Calculated properties

Pb2 Se4 Si1 (P21/c, No. 14) / r2SCAN+rVV10 / bulk over shear modulus: 1.78 / longitudinal sound speed: 2.38 km/s / transverse sound speed: 1.35 km/s / mean sound speed: 1.50 km/s / Debye temperature: 147 K / minimum lattice thermal conductivity: 0.30 W/(m K)
Au6 Ga1 Mg5 (Immm, No. 71) / r2SCAN / mean Bader charge (Mg): 1.63 e / mean Bader charge (Au): -1.45 e / mean Bader charge (Ga): 0.54 e
C15H14FeO4 (Cc, No. 9) / r2SCAN / r2SCAN gap without the coupling: 2.71 eV
C14H18N2OS (P-1) / r2SCAN+rVV10 shifted to the HSE06 gap / refractive index at 589 nm (at 20° from b): 1.67 / refractive index at 589 nm (at 46° from c): 1.72 / refractive index at 589 nm (at 25° from a): 1.91
Cu1 Ru1 Ti4 (P4/mmm, No. 123) / r2SCAN / shear modulus: 73.9 GPa / Young's modulus: 191 GPa / Poisson ratio: 0.29 / density: 6.46 g/cm³ / hydrostatic bulk modulus: 149 GPa / universal anisotropy index: 0.33
Mg2Zn11 (Pm-3) / r2SCAN (remark: metallic, and in good metals electrons carry most of the heat) / bulk over shear modulus: 1.80 / longitudinal sound speed: 4.74 km/s / transverse sound speed: 2.68 km/s / mean sound speed: 2.98 km/s / Debye temperature: 358 K / minimum lattice thermal conductivity: 0.92 W/(m K)
C1 Rh1 Ti3 (Cmcm, No. 63) / r2SCAN / reflectance (450 nm): 48 % / reflectance (550 nm): 52 % / reflectance (633 nm): 56 % / reflectance (650 nm): 56 %
In1 Te8 Ti4 (R-3m, No. 166) / r2SCAN+rVV10 / shear modulus: 19.9 GPa / Young's modulus: 47.3 GPa / Poisson ratio: 0.19 / density: 5.71 g/cm³ / hydrostatic bulk modulus: 22.3 GPa / universal anisotropy index: 1.4
Cd5 Ga2 Se8 (I-4m2, No. 119) / r2SCAN+rVV10 / nearest neighbours (Ga–Se): 2.39 Å / nearest neighbours (Cd–Se): 2.61 Å
C10H6O2N2F6 (P-1, No. 2) / r2SCAN+rVV10 / theoretical band gap: 3.25 eV
Ac1 Fe1 N3 (C2/m, No. 12) / r2SCAN / energy above hull: 163 meV/atom / cohesive energy: 5.10 eV/atom / density: 6.33 g/cm³ / formation energy with spin-orbit coupling: -0.589 eV/atom
Li3 Mg13 (Amm2, No. 38) / r2SCAN / colour CIELAB (L*): 95 / colour CIELAB (a*): 0.00 / colour CIELAB (b*): -1 / colour CIELAB (C*): 1
Cd1 Ge2 Na2 S6 (Cc, No. 9) / r2SCAN / theoretical band gap: 2.80 eV
Ge2 K3 Lu1 O7 (P63/mmc, No. 194) / r2SCAN / mean Bader charge (K): 0.86 e / mean Bader charge (Lu): 2.26 e / mean Bader charge (Ge): 2.46 e / mean Bader charge (O): -1.39 e
Ba2MnPdO6 (R-3m) / r2SCAN+U / net magnetic moment: 0.00 μB/atom
Cs1 H7 P4 (P1, No. 1) / r2SCAN / mean electron effective mass: 0.68 m_e